Computed values

r²SCAN run on MnIr2 (space group Immm) finished: net magnetic moment = 0.00 μB per atom